DFT results

We ran HSE06 ΔSCF on r2SCAN+rVV10 geometries on an Al atom (bonded to 3 Br, and to 3 O of the surface) of intact adsorbed AlBr3 on hydroxylated α-Al2O3(0001), with 15.3 bridging OH per nm² (coverage 0.73 per nm²) (remark: not checked against measurements) and found that its XPS chemical shift of Al 2p3/2 vs. Al bonded to 3 Br in AlBr₃(g) is -3.56 eV.